DFT results

HSE06+D3 run on HgAl2S4 (space group I-4) finished: calculated band gap = 3.38 eV
HSE06+D3 run on Sr3Pb5TeBr14 (space group Cm) finished: calculated band gap = 2.98 eV
r2SCAN+rVV10 run on LiCuThI6 (space group R3, No. 146) finished: calculated band gap = 2.51 eV
DD-r2SCANH with spin-orbit coupling run on ZnSiO3 ilmenite finished: calculated band gap = 7.50 eV